Computed values

## Au3Ag2Zn2 [C2/m], (001) surface, 6.3 Å film
DFT (r2SCAN) results
remark: doubtful
work function: 4.77 eV

## trigonal SrMg2H6 (11-20) surface [P-31m, No. 162], 10.2 Å thick layer
hybrid DFT (HSE06) results
remark: doubtful: the cells may differ in a second way, such as a distortion that only some of them made, so their differences needn't come from the stated change
theoretical VBM–CBM gap: 3.97 eV